Calculated properties

With r2SCAN + SOC, we obtain for electrons in CaCuBi (space group P63/mmc) (remark: The undoped crystal's own electrons and holes change the coefficient by 10 μV/K or more up to 10²⁰ per cm³ at 300 K, up to 10²¹ at 600 K and up to 10²¹ at 900 K, and the second set's often at heavier doping and lower temperature too. Those values hang on the overlap, and on giving electrons and holes the same relaxation time. r2SCAN can close a real gap) a S at carrier concentration 1e+18 cm⁻³ and T = 300 K of -40 uV/K, a S at carrier concentration 1e+19 cm⁻³ and T = 300 K of -41 uV/K, a S at carrier concentration 1e+20 cm⁻³ and T = 300 K of -47 uV/K and a S at carrier concentration 1e+21 cm⁻³ and T = 300 K of -43 uV/K.

With r2SCAN + SOC, we obtain for electrons in AuSb2S2 (space group P21/m) (remark: The undoped crystal's own electrons and holes change the coefficient by 10 μV/K or more up to 10²⁰ per cm³ at 300 K, up to 10²¹ at 600 K and up to 10²¹ at 900 K, and the second set's often at heavier doping and lower temperature too. Those values, of which some even have their sign reversed, hang on the overlap, and on giving electrons and holes the same relaxation time. r2SCAN can close a real gap. HSE06 gives these bands no gap) a S at carrier concentration 1e+18 cm⁻³ and T = 300 K of 4 uV/K, a S at carrier concentration 1e+19 cm⁻³ and T = 300 K of 4 uV/K, a S at carrier concentration 1e+20 cm⁻³ and T = 300 K of 3 uV/K and a S at carrier concentration 1e+21 cm⁻³ and T = 300 K of 0 uV/K.

Calculations on electrons in LiCa2C3H (space group No. 127) with r2SCAN + SOC yield a S at carrier concentration 1e+18 cm⁻³ and T = 300 K of -578 uV/K, a S at carrier concentration 1e+19 cm⁻³ and T = 300 K of -380 uV/K, a S at carrier concentration 1e+20 cm⁻³ and T = 300 K of -187 uV/K and a S at carrier concentration 1e+21 cm⁻³ and T = 300 K of -52 uV/K.

With r2SCAN + SOC, we obtain for electrons in vacancy-ordered double perovskite Cs2SnCl6 a S at carrier concentration 1e+18 cm⁻³ and T = 300 K of -419 uV/K, a S at carrier concentration 1e+19 cm⁻³ and T = 300 K of -227 uV/K, a S at carrier concentration 1e+20 cm⁻³ and T = 300 K of -77 uV/K and a S at carrier concentration 1e+21 cm⁻³ and T = 300 K of -18 uV/K.

With r2SCAN + SOC, we obtain for electrons in Cu2CdIn2Se5 (space group No. 8) (remark: The undoped crystal's own electrons and holes change the coefficient by 10 μV/K or more up to 10¹⁸ per cm³ at 300 K, up to 10¹⁹ at 600 K and up to 10¹⁹ at 900 K, and the second set's often at heavier doping and lower temperature too. Those values hang on the gap, and on giving electrons and holes the same relaxation time. r2SCAN can close a real gap. HSE06 gives these bands a gap of 0.58 eV) a S at carrier concentration 1e+18 cm⁻³ and T = 300 K of -47 uV/K and a S at carrier concentration 1e+19 cm⁻³ and T = 300 K of -51 uV/K.

With r2SCAN + SOC, we obtain for holes in Ag2HgSiSe3S (space group No. 8) (remark: The undoped crystal's own electrons and holes change the coefficient by 10 μV/K or more up to 10¹⁸ per cm³ at 600 K and up to 10¹⁹ at 900 K, and the second set's often at heavier doping and lower temperature too. Those values, of which some even have their sign reversed, hang on the gap, and on giving electrons and holes the same relaxation time. r2SCAN usually makes a gap too narrow. HSE06 gives these bands a gap of 1.21 eV) a S at carrier concentration 1e+18 cm⁻³ and T = 300 K of 515 uV/K, a S at carrier concentration 1e+19 cm⁻³ and T = 300 K of 322 uV/K, a S at carrier concentration 1e+20 cm⁻³ and T = 300 K of 158 uV/K and a S at carrier concentration 1e+21 cm⁻³ and T = 300 K of 53 uV/K.

Calculations on electrons in AgHgSbSe2 (space group No. 11) with r2SCAN + SOC (remark: The undoped crystal's own electrons and holes change the coefficient by 10 μV/K or more up to 10¹⁸ per cm³ at 300 K, up to 10¹⁹ at 600 K and up to 10²⁰ at 900 K, and the second set's often at heavier doping and lower temperature too. Those values hang on the gap, and on giving electrons and holes the same relaxation time. r2SCAN usually makes a gap too narrow. HSE06 gives these bands a gap of 0.33 eV) yield a S at carrier concentration 1e+18 cm⁻³ and T = 300 K of -554 uV/K, a S at carrier concentration 1e+19 cm⁻³ and T = 300 K of -417 uV/K, a S at carrier concentration 1e+20 cm⁻³ and T = 300 K of -233 uV/K and a S at carrier concentration 1e+21 cm⁻³ and T = 300 K of -60 uV/K.

With r2SCAN + SOC, we obtain for electrons in Sr2Sn(Se4)(OH)6·6H2O (space group P-1) (remark: The undoped crystal's own electrons and holes change the coefficient by 10 μV/K or more up to 10¹⁹ per cm³ at 900 K, and the second set's often at heavier doping and lower temperature too. Those values hang on the gap, and on giving electrons and holes the same relaxation time. r2SCAN usually makes a gap too narrow. HSE06 gives these bands a gap of 1.45 eV) a S at carrier concentration 1e+18 cm⁻³ and T = 300 K of -514 uV/K, a S at carrier concentration 1e+19 cm⁻³ and T = 300 K of -315 uV/K, a S at carrier concentration 1e+20 cm⁻³ and T = 300 K of -124 uV/K and a S at carrier concentration 1e+21 cm⁻³ and T = 300 K of -18 uV/K.

Calculations on holes in ScSe2 (space group No. 12) with r2SCAN + SOC (remark: The undoped crystal's own electrons and holes change the coefficient by 10 μV/K or more up to 10¹⁹ per cm³ at 600 K and up to 10¹⁹ at 900 K, and the second set's often at heavier doping and lower temperature too. Those values hang on the gap, and on giving electrons and holes the same relaxation time. r2SCAN usually makes a gap too narrow. HSE06 gives these bands a gap of 0.87 eV) yield a S at carrier concentration 1e+18 cm⁻³ and T = 300 K of 438 uV/K, a S at carrier concentration 1e+19 cm⁻³ and T = 300 K of 245 uV/K, a S at carrier concentration 1e+20 cm⁻³ and T = 300 K of 90 uV/K and a S at carrier concentration 1e+21 cm⁻³ and T = 300 K of 38 uV/K.

With r2SCAN + SOC, we obtain for electrons in MgGa2SnO6 (space group No. 146) a S at carrier concentration 1e+18 cm⁻³ and T = 300 K of -327 uV/K, a S at carrier concentration 1e+19 cm⁻³ and T = 300 K of -147 uV/K and a S at carrier concentration 1e+20 cm⁻³ and T = 300 K of -40 uV/K.

Calculations on electrons in MgBeS2 (space group No. 8) with r2SCAN + SOC yield a S at carrier concentration 1e+18 cm⁻³ and T = 300 K of -497 uV/K, a S at carrier concentration 1e+19 cm⁻³ and T = 300 K of -302 uV/K, a S at carrier concentration 1e+20 cm⁻³ and T = 300 K of -128 uV/K and a S at carrier concentration 1e+21 cm⁻³ and T = 300 K of -30 uV/K.

With HSE06 + SOC, we obtain for holes in AgCuIn2S4 (space group No. 121) a S at carrier concentration 1e+18 cm⁻³ and T = 300 K of 552 uV/K, a S at carrier concentration 1e+19 cm⁻³ and T = 300 K of 357 uV/K, a S at carrier concentration 1e+20 cm⁻³ and T = 300 K of 178 uV/K and a S at carrier concentration 1e+21 cm⁻³ and T = 300 K of 69 uV/K.

With r2SCAN + SOC, we obtain for electrons in Pb3Ga3Ge2SbO14 (space group P321) a S at carrier concentration 1e+18 cm⁻³ and T = 300 K of -419 uV/K, a S at carrier concentration 1e+19 cm⁻³ and T = 300 K of -227 uV/K and a S at carrier concentration 1e+20 cm⁻³ and T = 300 K of -76 uV/K.

Calculations on electrons in vacancy-ordered double perovskite Cs2TeI6 with r2SCAN + SOC yield a S at carrier concentration 1e+18 cm⁻³ and T = 300 K of -454 uV/K, a S at carrier concentration 1e+19 cm⁻³ and T = 300 K of -261 uV/K, a S at carrier concentration 1e+20 cm⁻³ and T = 300 K of -99 uV/K and a S at carrier concentration 1e+21 cm⁻³ and T = 300 K of -22 uV/K.

Calculations on holes in NaSmS2 (space group R-3m) with HSE06 yield a S at carrier concentration 1e+18 cm⁻³ and T = 300 K of 657 uV/K, a S at carrier concentration 1e+19 cm⁻³ and T = 300 K of 459 uV/K, a S at carrier concentration 1e+20 cm⁻³ and T = 300 K of 264 uV/K and a S at carrier concentration 1e+21 cm⁻³ and T = 300 K of 93 uV/K.

With r2SCAN + SOC, we obtain for holes in HgCd4O5 (space group C2/m) (remark: The undoped crystal's own electrons and holes change the coefficient by 10 μV/K or more up to 10²¹ per cm³ at 300 K, up to 10²¹ at 600 K and up to 10²¹ at 900 K, and the second set's often at heavier doping and lower temperature too. Those values hang on the overlap, and on giving electrons and holes the same relaxation time. r2SCAN can close a real gap) a S at carrier concentration 1e+18 cm⁻³ and T = 300 K of 37 uV/K, a S at carrier concentration 1e+19 cm⁻³ and T = 300 K of 40 uV/K, a S at carrier concentration 1e+20 cm⁻³ and T = 300 K of 63 uV/K and a S at carrier concentration 1e+21 cm⁻³ and T = 300 K of 110 uV/K.